| crystal | symmetry | system | functional | remark | result |
|---|---|---|---|---|---|
| Fe5Co3B4 | Amm2 | Mn substituting for Fe (next to 4 B, 5 Co and 6 Fe), 1 in 15 | N12 | - | density of states N(E) averaged over approximately E_F ± 0.4 eV 0.924 states/eV per atom; spin polarization near the Fermi level -21.95 %; total magnetization of the cell 31.62 μ_B; largest on-site spin moment 1.761 μ_B |
| Pd₂Se₃ | R3̄c, #167 | S_Se, on 1 of 24 sublattice sites | r2SCAN+SOC | - | density of states N(E) averaged over approximately E_F ± 0.4 eV 0.512 states/eV per atom |
| MnPt4Pd3 | I4/mmm | neutral Pt-on-Mn antisite, 32-atom cell | PBEsol | - | density of states N(E) averaged over approximately E_F ± 0.4 eV 1.281 states/eV per atom; spin polarization near the Fermi level 12.72 %; largest on-site spin moment 3.725 μ_B |
| Ca₂LaN₂ | R3̄m, #166 | V_La×, supercell size: 35 atoms | rVV10 | doubtful: the average over energy may be far from the value at the Fermi level itself, and can even change the other way | density of states N(E) averaged over approximately E_F ± 0.4 eV 0.267 states/eV per atom |
| CsCl-type RuTi | - | W_Ru, on 1 of 16 sublattice sites | PBEsol | - | density of states N(E) averaged over approximately E_F ± 0.4 eV 0.341 states/eV per atom |
| PuCo2 | Fd-3m | Ru substituting for Co, 25% Ru | LDA | doubtful | density of states N(E) averaged over approximately E_F ± 0.4 eV 2.327 states/eV per atom; spin polarization near the Fermi level 64.01 %; total magnetization of the cell 7.006 μ_B; largest on-site spin moment 4.586 μ_B |
| C₃OSc₈ | R3̄m, #166 | Ta_Sc (next to 3 C), on 1 of 16 sublattice sites | r2SCAN+SOC | - | density of states N(E) averaged over approximately E_F ± 0.4 eV 0.597 states/eV per atom |
| Ca₂Ga₄GeLaSi₃Y | Cm, #8 | - | HSE06 | - | density of states N(E) averaged over approximately E_F ± 0.4 eV 0.300 states/eV per atom; ΔE_mix vs. C2/m Ca₂LaYGa₄Si₄ and C2/m Ca₂LaYGa₄Ge₄ 2.446 meV/atom |
| La₄P₂SbSe | P2/m, #10 | C_P (site 1 of 2), on 1 of 8 sublattice sites | HSE06 | - | density of states N(E) averaged over approximately E_F ± 0.4 eV 0.231 states/eV per atom |
| LaGeI | P-3m1 | neutral Ge interstitial, 24-atom cell | rev-vdW-DF2 | - | density of states N(E) averaged over approximately E_F ± 0.4 eV 0.297 states/eV per atom |
| ClFeO₃Sr₂ | P4/nmm, #129 | N_O (next to 1 Fe), 8.33% N substitution | rSCAN | - | density of states N(E) averaged over approximately E_F ± 0.4 eV 0.140 states/eV per atom; spin polarization near the Fermi level 15.58 %; total magnetization of the cell 18.69 μ_B; largest on-site spin moment 3.966 μ_B |
| Cu₂Si₂Y | Fmmm, #69 | - | rev-vdW-DF2 | - | density of states N(E) averaged over approximately E_F ± 0.4 eV 0.229 states/eV per atom |